Simulation summary

DFT (LDA) predicts that In5GaAl2P6Sb2 [Fmm2] (remark: doubtful: it includes the strain energy of another functional's geometry) has a mixing enthalpy with respect to Pmm2 Ga3AlP3Sb and Pmm2 In3AlP3Sb of 1.449 meV per atom.